Simulation summary

Task: estimate the DFT-PBE result for LiIrGa2 (Fm-3m).
Answer: total magnetic moment per atom 0.00 μB per atom

Task: estimate the r²SCAN+rVV10 result for a (100)-oriented surface of lanthanum sulfide iodide (Pbca).
Answer: ionization potential (IP) 6.40 eV